Calculated properties

gas-phase reaction Mn(dmae)2 → Mn(dmae) + dmae, dmae: 2-dimethylaminoethoxo; a collision-limit estimate on ωB97M-V//PBE0-D3(BJ) (remark: not checked against measurements; the functionals disagree widely); upper limit of log10 k∞ (k∞ in s⁻¹) at 200 °C: -27.2; upper limit of log10 k∞ (k∞ in s⁻¹) at 300 °C: -18.8; upper limit of log10 k∞ (k∞ in s⁻¹) at 400 °C: -12.8
amorphous HfO2 with a surface OH density of 6.7 nm⁻², C atom (bonded to 3 F and C) of intact adsorbed CF3COOH, θ = 0.84 nm⁻²; HSE06 ΔSCF on r2SCAN+rVV10 geometries (remark: its lab check passed, but had no case like this; one small patch, and a learned potential made the glass; at best metastable, as a reacted form is lower; a bond of the surface opens); C 1s core ionization energy (relative to the vacuum level of the surface with no adsorbate, calibrated using one experimental peak): 296.90 eV
reaction IrCp(CO)2* → Ir(cyclo[CCHCHCHCH])(CO)2* + H* on Al/Ir-terminated IrAl(110); rev-vdW-DF2 (remark: this method puts whole depositions too far uphill); reaction energy E_rxn, non-interacting separate adsorbates: -0.27 eV
Ti substituting for Al at the Σ5 (310)[001] symmetric tilt grain boundary in L12 Al3Sc, solute coverage of 1.89 nm⁻²; DFT-r2SCAN (remark: the functionals differ on the solute's moment); Ti solute magnetic moment: 0.55 μ_B
ZnMe2 adsorbed on α-cristobalite SiO2(101) with 2.4 OSiMe3 and 2.4 OH per nm², coverage 0.61 per nm², intact; r2SCAN+rVV10 (remark: distant slab atoms move, so it may depend on the cell's size; one of several forms of this termination); shortest Zn(adsorbate)-O(surface) bond length: 2.48 Å; largest adsorption-induced change in Zn-C bond length: 0.016 Å
clean RuAl(110), C atom (in C8H10O2Ru; bonded to 3 H and C; one of 2 alike) of reacted tricarbonyl(2,3-dimethylbutadiene)ruthenium (split into C8H10O2Ru (on Al and Ru) and CO (on Ru)), θ = 1.00 nm⁻²; RPBE ΔSCF on r2SCAN+rVV10 geometries (remark: its lab check passed, but had no case like this; other products may be lower; a charge-transfer final state, so the main line may lie higher); BE(C 1s) relative to the Fermi edge with single-line experimental calibration: 284.70 eV
amorphous InGaZnO4 of low density (5.53 g/cm³); DFT-r2SCAN (remark: a learned potential made the glass); P(CN = 4) for Ga: 82 %; P(CN = 5) for Ga: 17 %; P(CN = 6) for Ga: 1 %
gas-phase reaction Ir(CH2CHCHCH2)Cp → IrCp + CH2CHCHCH2; RPBE//PBE0-D3(BJ) (remark: not checked against measurements); molar enthalpy of reaction at 298 K: 381.1 kJ mol⁻¹
aqueous half-reaction [Cr(OH)(H2O)5]²⁺ + e⁻ ⇌ [Cr(OH)(H2O)4]⁺ + H2O; PBE0-D3(BJ)/SMD//B3LYP-D4 with 12 explicit outer waters (remark: the method's mean absolute error on like measurements is 0.19 V); standard-state reduction potential referenced to SHE: -0.48 V
SiI2(CH3)2 on Mo(110); detailed balance with unit sticking on rev-vdW-DF2 (remark: this method missed its lab check on binding energies; some starts fell apart, so it may be short-lived); log₁₀ of the desorption rate coefficient in s⁻¹ at 200 °C: 1.2; log₁₀ of the desorption rate coefficient in s⁻¹ at 300 °C: 3.8; log₁₀ of the desorption rate coefficient in s⁻¹ at 400 °C: 5.6
carbon substituting for nitrogen at the 180-degree domain wall on (10-10) in wurtzite AlN, zigzag inversion domain boundary IDB*, -2% biaxial strain in the basal plane, charge state -1, one defect per 92 Å² of wall area, wall kept planar as it moves; r2SCAN on r2SCAN+rVV10 geometries (remark: not checked against measurements); activation energy for motion of an equal area of pristine domain wall: 3.798 eV
isolated Sb⁰–Ba⁰ atom pair, lowest electronic state found, classical scattering, repulsive part of the potential, Sb projectile on a stationary Ba target, lab-frame energy; scalar-relativistic r2SCAN (remark: not checked against measurements); nuclear stopping cross section per target atom at a projectile energy of 189 eV: 595 eV Å²; nuclear stopping cross section per target atom at a projectile energy of 566 eV: 1100 eV Å²; nuclear stopping cross section per target atom at a projectile energy of 1887 eV: 2020 eV Å²; nuclear stopping cross section per target atom at a projectile energy of 5660 eV: 3220 eV Å²
indium monoarsenide (InAs) (space group F-43m), C_In at the (111) intrinsic stacking fault, in the q = +1 charge state; HSE06 on r2SCAN geometries (VASP) (remark: not checked against measurements; uncertain by about 0.005 eV from the potential step across the fault); dopant segregation energy at the site closest to the fault plane, taken from the side of the polar fault with the lower dopant energy, negative values meaning segregation is favored: 0.010 eV; minimum segregation energy over sites near the planar fault, for the side of the polar fault on which the defect has the lower energy, negative if bound to the fault: -0.029 eV
amorphous In-Ga-Zn-O (In:Ga:Zn = 1:3:2), O atom (bonded to 2 In and 1 Ga; 2.84 Å from the defect) at interstitial H (charge -1; as a hydroxyl; nearest metals Ga at 2.4 Å, Ga at 2.5 Å, Ga at 2.5 Å, Ga at 2.7 Å and In at 3.3 Å); LAK on r2SCAN geometries (remark: such values missed their lab check; a learned potential made the glass; it may ionize in a larger cell; metals trap two of the electrons, and in HSE06 such forms are almost never as stable as charge +1); ¹⁷O QCC (C_Q): 3.65 MHz
reaction Ru(C6H6)(chd)* → Ru(cyclo[CH2CHCHCHCHCH])(C6H6)* + H* on Ru(0001) precovered with 10.1 H per nm², 1.59 nm² cell, chd: 1,3-cyclohexadiene; r2SCAN+rVV10//rev-vdW-DF2 (remark: the same calculation in rev-vdW-DF2 missed its lab check on clean surfaces' barriers; the search may have missed a lower arrangement of the layer; any barrier to entering the layer is left out); apparent activation barrier, referenced to the gas-phase reactant: -0.54 eV
gas-phase reaction [Mg(iPr)2]2 → 2 Mg(iPr)2; a collision-limit estimate on CCSD(T)//PBE0-D3(BJ) (remark: not checked against measurements); upper limit of log10 k∞ (k∞ in s⁻¹) at 200 °C: 6.9; upper limit of log10 k∞ (k∞ in s⁻¹) at 300 °C: 9.2; upper limit of log10 k∞ (k∞ in s⁻¹) at 400 °C: 10.8
Cr(NH3)4(H2O)2³⁺ (aq), octahedral structure, 2S + 1 = 4; B3LYP-D4/C-PCM with no outer waters; shortest bond length from Cr to ammonia: 2.056 Å; longest bond length from Cr to ammonia: 2.081 Å; Cr–OH2 bond length: 2.046 Å
moly disilicide (MoSi2) (space group I4/mmm), 1/2[1-11](110) slip, slip between atomic layers 2.20 Å apart, 3% compression along the plane normal, energies as enthalpies at fixed normal stress; PBEsol on r2SCAN geometries (remark: not checked against measurements); unstable stacking energy, atoms relaxed laterally as well as along the fault normal: 2203 mJ/m²
clean, 2×1-reconstructed three-layer Ge film on Si(001), reaction SiHCl3(g) → SiHCl2* + Cl* (dissociative adsorption; the two halves go to the two atoms of one dimer) at whichever two nearby dimer atoms give the lowest path (bare Ge and bare Ge), 2.36 nm² simulation cell; r2SCAN+rVV10; TS distance between the Si and Ge atoms that become bonded: 2.64 Å; TS distance between the Cl and Ge atoms that become bonded: 2.48 Å; transition-state interatomic distance of the Si–Cl bond broken in the reaction: 2.24 Å; lower bound on the imaginary frequency of the transition state: 31 cm^-1
amorphous Ta2O5 with 4.7 OH per nm², bis(ethylcyclopentadienyl)ruthenium adsorbed on a full inhibitor layer of acetic acid (bound by AcOH + OH* → C2H3O2* + H2O; 3.9 per nm²), 1.27 nm² cell; HSE06-D3(BJ)//r2SCAN+rVV10 (remark: not checked against measurements; one patch of a glass that a learned potential made; the slab has a lower form); molecular adsorption energy (negative if bound): -0.91 eV
monoclinic zirconium(IV) oxide, F at an interstitial site (F_i), N↑ − N↓ equivalent to 1 μB at q = 0 and 0 μB at q = -1, higher-lying local minimum at q = -1; HISS; configuration-coordinate difference ΔQ between the q = 0 and q = -1 equilibrium geometries: 3.45 amu^½ Å; largest atomic displacement between the 0 and -1 charge states: 0.31 Å
O-deficient site (V_O) with added H close to the a-SiO2/a-InGaZnO4 interface, depth in a-SiO2 = 5.6 Å, relative to interface 1; DFT-r2SCAN (remark: one site in one model; one charge is only metastable; the passivant doesn't stay bonded at the defect; an unsure charge correction; its depth differs with its charge; the same calculation in HSE06 missed its lab check); E_t − E_v (+3/+2), a-InGaZnO4: 2.50 eV
Chevrel phase LiMo6Se8 (space group R-3), crystal structure from r2SCAN; DFT-PBEsol; ρ₀λ product along a (constant mean free path approximation): 39.6 ×10⁻¹⁶ Ω m²; ρ₀λ product along c (constant mean free path approximation): 47.2 ×10⁻¹⁶ Ω m²; ρ_0λ from the directionally averaged conductivity in the constant-mean-free-path approximation: 41.8 ×10⁻¹⁶ Ω m²
AlOF (amorphous), reaction Al(hfac)2* + F* → Al vacancy + AlF(hfac)2(g) at a top Al atom (originally bonded to 4 F and 2 O), restructured surface, 1.39 nm² supercell; HSE06-D3(BJ)//r2SCAN+rVV10 (remark: not checked against measurements; a state may be metastable; one site of one small amorphous model); etch product desorption energy: 3.84 eV